Simulation summary

Crystal	Symmetry	Functional	Remark	Result
Ba2PdPH	No. 11	DFT-HSE06	-	calculated band gap E_g 0.74 eV
MgZn2-type HfAl2	-	DFT-r2SCAN	-	hafnium electric field gradient (V_zz) -2.82 ×10²¹ V/m²; Hf quadrupolar asymmetry parameter η_Q 0.00; size of the Hf NMR quadrupolar coupling C_Q 230 MHz; max. NQR freq. (Hf) 49.3 MHz
Ca2ScNpN4	P2/m	DFT-r2SCAN	-	CBM effective mass 0.42 mₑ
CrPt5	No. 189	DFT-r2SCAN	-	average Bader volume of Cr 9.7 Å3; average Bader volume of Pt 16.2 Å3
Li13Sn5	No. 164	DFT-r2SCAN	-	absorption cross section per particle volume (C_abs/V) for a small sphere immersed in water, 400 to 700 nm 13 μm²/μm³; absorption cross section per particle volume (C_abs/V) for a small sphere immersed in water, 700 to 1350 nm 12 μm²/μm³
GdCoGa2	No. 65	DFT-r2SCAN	-	bulk elastic modulus 94 GPa
RuSbS	P21/c	DFT-r2SCAN	-	11 component of the elastic stiffness tensor in Voigt notation 274 GPa; 12 component of the elastic stiffness tensor in Voigt notation 75.3 GPa; 13 component of the elastic stiffness tensor in Voigt notation 72.9 GPa; 22 component of the elastic stiffness tensor in Voigt notation 315 GPa; 23 component of the elastic stiffness tensor in Voigt notation 60.9 GPa; 33 component of the elastic stiffness tensor in Voigt notation 280 GPa
KNiFeF6	P312	r²SCAN+U	-	E_above_hull 20 meV/atom; theoretical density 3.23 g/cc
Sr2Au	No. 36	DFT-r2SCAN	-	real part of the dielectric function at 633 nm -8.8; ε″(633 nm) 8.9
Ca7As3N2	Cmmm	r²SCAN+rVV10	-	ħω_p 1.95 eV; r.m.s. Fermi speed 2.86 ×10⁵ m/s; resistivity–mean free path product (ρλ) 40.7 ×10⁻¹⁶ Ω m²; minimum plasma energy ħω_p 1.57 eV; ħω_p (max) 2.30 eV; ρλ product along the best axis 29.4 ×10⁻¹⁶ Ω m²
Zn4GaAl4	No. 139	DFT-r2SCAN	-	resistivity × MFP, worst axis 6.99 ×10⁻¹⁶ Ω m²
HfZr12Al3	No. 123	DFT-r2SCAN	-	real part of the dielectric function at 633 nm -3.2; ε″(633 nm) 22
CdZnO2	No. 33	DFT-r2SCAN	-	band-gap shift per unit pressure 2.9 meV/GPa; calculated ∂E_g/∂(ln V) -0.37 eV; calculated direct band gap deformation potential ∂E_g,dir/∂ln V -0.37 eV; hydrostatic bulk modulus 127 GPa
RbKZnF4	No. 107	r²SCAN + SOC	-	r2SCAN gap with SOC 5.12 eV
V(PO4)(OH)	P-1	r²SCAN+U	-	ΔE_f -2.23 eV per atom
C10H12ClNO3S	No. 2	r²SCAN+rVV10	-	2p orbital population per C atom (occupied states) 2.9; occupied C 2p band centre relative to the VBM -4.18 eV; 1s orbital population per H atom (occupied states) 0.7; occupied H 1s band centre relative to the VBM -4.97 eV; 2p orbital population per O atom (occupied states) 4.7; occupied O 2p band centre relative to the VBM -3.21 eV
C10H8ClN3O2	No. 2	r²SCAN+rVV10	-	band-gap shift per unit pressure -192 meV/GPa; calculated ∂E_g/∂(ln V) 2.00 eV; calculated direct band gap deformation potential ∂E_g,dir/∂ln V 1.22 eV; hydrostatic bulk modulus 10.4 GPa
NiTeS	No. 156	r²SCAN+rVV10	-	average Bader volume of Ni 11.0 Å3; average Bader volume of Te 24.5 Å3; average Bader volume of S 20.2 Å3
LaZr2Si4	No. 71	DFT-r2SCAN	-	ΔE_f -0.77 eV per atom
Sc2Pt2GaGe3	No. 8	DFT-r2SCAN	-	average Bader charge of Sc 1.59 e; average Bader charge of Pt -1.33 e; average Bader charge of Ga 0.06 e; average Bader charge of Ge -0.19 e
SrMg5Cu2	Immm	DFT-r2SCAN	-	interband contribution to ε_2 at 3 eV 5.1; interband contribution to ε_2 at 5 eV 1.8
Cu2Cr3TiS8	R-3m	DFT-r2SCAN	-	bulk elastic modulus 96 GPa
Sc2Mn12P7	No. 174	DFT-r2SCAN	-	magnetization M 0.00 μ_B/atom
LT-TbTiGe	-	DFT-r2SCAN	4f moments left out	d ln M/d ln V 0.36; hydrostatic bulk modulus 91.8 GPa